Simulation summary

At the r2SCAN meta-GGA level, TiNb2Si2 in P4/mbm shows a volume of 15.5 A^3/atom.